Computed values

[PBEsol] Co2ZrSi2 in #139, -0.75% uniaxial strain parallel to [110]: lattice constant a = 3.692 Å, lattice constant c = 9.608 Å, density = 6.726 g/cm³, mean distance to the nearest neighbour = 2.345 Å, shortest distance from Co to its first shell of neighbours = 2.218 Å, longest distance from Co to its first shell of neighbours = 2.218 Å
[PBEsol+D3(BJ)] Ga2AlAs3 in #44, uniaxially strained by +1.6% along [010], zero transverse strain: calculated smallest direct gap = 0.928 eV
[HSE06@PBE] PbSiAsSb in R3m: calculated smallest direct gap = 1.359 eV
[PBE] ordered Hg0.5Zn0.5 in #123: volume = 20 Å³/atom